Computed values

Within r2SCAN, for one domain at 0 K, orthorhombic LiBaBr3 (Ama2) is found to have an absolute c-axis piezoelectric strain coefficient d33 of 25.2 pC/N.
rhombohedral BST50 (R3m) was studied in r2SCAN, for one domain at 0 K, where its absolute c-axis piezoelectric strain coefficient d33 equals 17.5 pC/N.
hexagonal Na6ZnS4 (P6_3mc) was studied in r2SCAN+rVV10, for one domain at 0 K, where its absolute c-axis piezoelectric strain coefficient d33 equals 12.5 pC/N.
orthorhombic Bi2(IO3)3(IO4) (P2_12_12_1) was studied in r2SCAN, for one domain at 0 K, where its absolute c-axis piezoelectric strain coefficient d33 equals 0.0 pC/N.
RbNa2Nb3O9 (P3c1) was studied in r2SCAN+rVV10, for one domain at 0 K, where its absolute c-axis piezoelectric strain coefficient d33 equals 13.7 pC/N.
Within r2SCAN+rVV10, for one domain at 0 K, orthorhombic lithium tetrachlorozincate (Pmn2_1) is found to have an absolute c-axis piezoelectric strain coefficient d33 of 14.9 pC/N.
orthorhombic CeZr2O6 (Pca2_1) was studied in PBEsol, for one domain at 0 K, where its absolute c-axis piezoelectric strain coefficient d33 equals 1.1 pC/N.
Within r2SCAN, for one domain at 0 K, zinc oxide is found to have an absolute c-axis piezoelectric strain coefficient d33 of 11.9 pC/N.
tetragonal KLi2NbS4 (I-42m) was studied in r2SCAN, for one domain at 0 K, where its absolute c-axis piezoelectric strain coefficient d33 equals 0.0 pC/N.
rhombohedral Sn3(PO4)F3 (R3) was studied in r2SCAN, for one domain at 0 K, where its absolute c-axis piezoelectric strain coefficient d33 equals 16.8 pC/N.
Within a symmetry test for piezoelectricity, α-sodium metavanadate (C2/c) is found to have an absolute c-axis piezoelectric strain coefficient d33 of 0.0 pC/N, a largest squared coupling factor of the longitudinal thickness mode of 0.0 %, a d33,max of 0.0 pC/N, a highest longitudinal piezoelectric stress constant of 0.00 C m⁻², a largest transverse piezoelectric stress coefficient e31,f of a film clamped in plane of 0.00 C m⁻² and a maximum longitudinal piezoelectric voltage coefficient of 0 mV m/N.
orthorhombic Na2GeS3 (Cmc2_1) was studied in PBEsol, for one domain at 0 K, where its absolute c-axis piezoelectric strain coefficient d33 equals 11.1 pC/N.
Within r2SCAN+rVV10, for one domain at 0 K, tetragonal LaGaN2 (I-42d) is found to have an absolute c-axis piezoelectric strain coefficient d33 of 0.0 pC/N.
Within r2SCAN, for one domain at 0 K, rhombohedral Na3TbCl6 (R3) is found to have an absolute c-axis piezoelectric strain coefficient d33 of 1.5 pC/N.
Within PBEsol, for one domain at 0 K, orthorhombic Na2SO4·H2O (Pmn2_1) is found to have an absolute c-axis piezoelectric strain coefficient d33 of 9.4 pC/N.
Within PBEsol, for one domain at 0 K, tetragonal calcium silicon nitride (I-42d) is found to have an absolute c-axis piezoelectric strain coefficient d33 of 0.0 pC/N.